{"compound": "Sr3Al2O6", "space_group": "I4/mmm", "system": "P_O (next to 2 Al), 1 in 24", "method": "MACE-MPA-0+D3(BJ) (machine-learned potential)", "substitution energy [eV]": 7.7}
{"compound": "L12 AuCu3", "space_group": "Pm-3m", "system": "Li_Cu, 1 in 24", "method": "HSE", "substitution energy [eV]": -0.6}
{"compound": "TiCu2Al", "space_group": "Fm-3m", "system": "Hg_Al, 1 in 8", "method": "HSE", "remark": "doubtful: it includes the strain energy of another functional's geometry", "substitution energy [eV]": 1.0}
{"compound": "Sr2MgPd3Ge4", "space_group": "C222", "system": "La_Sr, 1 in 6", "method": "HSE", "substitution energy [eV]": -1.2}
{"compound": "Y6Si2SbTe3", "space_group": "P-1", "system": "In substituting for Si, 1 in 6", "method": "PET-OMAD-S (machine-learned potential)", "substitution energy [eV]": 1.6}
{"compound": "Cs2RbInI4", "space_group": "P2/m", "system": "Br_I (next to 3 Cs, 1 In and 2 Rb), 1 in 16", "method": "GGA-PBEsol", "substitution energy [eV]": -0.4}
{"compound": "Mg6Pd2Zn", "space_group": "P-3m1", "system": "Ag_Mg (next to 3 Mg, 3 Pd and 1 Zn), 1 in 24", "method": "MACE-MPA-0 (machine-learned potential)", "remark": "doubtful: the cell, or its vacuum, may be too small for this result", "substitution energy [eV]": -0.1}
{"compound": "Y2CrFe", "space_group": "R3m", "system": "Ni substituting for Cr, 1 in 7", "method": "r2SCAN+rVV10", "substitution energy [eV]": -0.8}
{"compound": "InGaZnO4", "space_group": "R3m", "system": "Nb_In, 1 in 4", "method": "r²SCAN", "substitution energy [eV]": -0.5}
{"compound": "chalcopyrite MgSiP2", "space_group": "I-42d", "system": "Ta substituting for Mg, 1 in 10", "method": "MACE-MPA-0 (machine-learned potential)", "substitution energy [eV]": 2.1}
{"compound": "ZrAuGe2", "space_group": "C2/m", "system": "Ga_Au, 1 in 8", "method": "SevenNet-l3i5 (machine-learned potential)", "substitution energy [eV]": -0.1}
{"compound": "AlB2N3", "space_group": "Pm", "system": "Sb substituting for N (site 4 of 6), 1 in 36", "method": "DFT-LDA", "remark": "doubtful: it includes the strain energy of another functional's geometry", "substitution energy [eV]": 11.2}
{"compound": "tetragonal LaVO4", "space_group": "I4_1/amd", "system": "Cd_V, 1 in 6", "method": "GGA-PBEsol", "remark": "doubtful", "substitution energy [eV]": 12.1}
{"compound": "Ir3Si", "space_group": "I4/mcm", "system": "In substituting for Ir (13-fold site), 1 in 24", "method": "OFR2", "remark": "doubtful: it includes the strain energy of another functional's geometry", "substitution energy [eV]": 1.1}
{"compound": "GeBi4Te7", "space_group": "P-3m1", "system": "Ru_Ge, 1 in 4", "method": "GGA-PBEsol", "remark": "doubtful: it includes the strain energy of another functional's geometry", "substitution energy [eV]": 1.5}
{"compound": "AgCu2", "space_group": "C2/m", "system": "Au_Ag (13-fold site), 1 in 12", "method": "GGA-PBEsol", "substitution energy [eV]": -0.3}
{"compound": "Ba3Sn2O7", "space_group": "Cmmm", "system": "S_O (site 4 of 4), 1 in 14", "method": "r²SCAN", "substitution energy [eV]": 1.2}
{"compound": "LaRh2B2N", "space_group": "I4/mmm", "system": "O substituting for N, 1 in 5", "method": "GGA-PBEsol", "substitution energy [eV]": -1.6}
{"compound": "Au", "space_group": "C2/m", "system": "Pd_Au (site 2 of 2), 1 in 27", "method": "DFT-LDA", "remark": "doubtful: it includes the strain energy of another functional's geometry", "substitution energy [eV]": -0.2}
{"compound": "zinc-blende CdSe", "system": "Hg_Cd, 1 in 16", "method": "SCAN+rVV10", "remark": "doubtful: it includes the strain energy of another functional's geometry", "substitution energy [eV]": 1.0}
{"compound": "Ag3AsS4", "space_group": "Pmn2_1", "system": "Se_S (site 1 of 3), 1 in 16", "method": "MACE-MPA-0 (machine-learned potential)", "substitution energy [eV]": 0.0}
{"compound": "chalcopyrite CuInS2", "space_group": "I-42d", "system": "Bi substituting for Cu, 1 in 8", "method": "r²SCAN", "substitution energy [eV]": 2.5}
{"compound": "Ta4Ir5", "space_group": "I4/mmm", "system": "Cu_Ir (next to 6 Ir and 6 Ta), 1 in 15", "method": "GGA-PBEsol", "substitution energy [eV]": 1.6}
{"compound": "double perovskite NaMgLaTeO6", "system": "Li_Na, 1 in 4", "method": "SevenNet-l3i5 (machine-learned potential)", "substitution energy [eV]": 0.1}
{"compound": "C14 Laves phase NbCo2", "system": "Fe_Co (site 1 of 2), 1 in 24", "method": "PET-OMat-S (machine-learned potential)", "substitution energy [eV]": 0.0}
{"compound": "gamma-Y2Si2O7", "space_group": "P2_1/c", "system": "Ge_Si, 1 in 8", "method": "r2SCAN+D3(BJ)-ATM", "remark": "doubtful: the cell isn't fully relaxed", "substitution energy [eV]": 3.8}
{"compound": "MoPd12Sn3", "space_group": "P4/mmm", "system": "Pb_Sn (site 1 of 2), 1 in 6", "method": "MS0", "remark": "doubtful: it includes the strain energy of another functional's geometry", "substitution energy [eV]": 1.1}
{"compound": "ordered Cd0.75Hg0.25Se", "space_group": "Pmn2_1", "system": "S_Se (site 1 of 3), 1 in 16", "method": "GGA-PBEsol", "substitution energy [eV]": -0.1}
{"compound": "α-Sn", "space_group": "Fd-3m", "system": "Pd_Sn, 1 in 32", "method": "DFT-LDA", "remark": "doubtful: it includes the strain energy of another functional's geometry", "substitution energy [eV]": 0.6}
{"compound": "ordered SrMg0.5Zn0.5", "space_group": "R3m", "system": "Sn_Mg, 1 in 7", "method": "GGA-PBEsol", "substitution energy [eV]": -1.4}
{"compound": "La3ScO6", "space_group": "Cmc21", "system": "H substituting for O (site 1 of 4), 1 in 24", "method": "r²SCAN", "remark": "doubtful: the cells may differ in a second way, such as a distortion that only some of them made, so their differences needn't come from the stated change", "substitution energy [eV]": 6.2}
{"compound": "CaMn2SnO6", "space_group": "R3", "system": "Cd_Mn (site 2 of 2), 1 in 8", "method": "BEEF-vdW", "remark": "doubtful: it includes the strain energy of another functional's geometry", "substitution energy [eV]": 1.1}